crystal & symmetry & case & method & remark & result \\
\hline
Na3InCl6 & P-31c, trigonal & - & hybrid DFT (HSE06) & - & calculated largest Eg near the Fermi energy 5.342 eV; calculated E_LUMO − E_HOMO 5.342 eV \\
Ta8NiB6 & C2/m, monoclinic & far pair & hybrid DFT (HSE06) & doubtful: it includes the strain energy of another functional's geometry & E_int of the pair (< 0 for attraction) -0.342 eV \\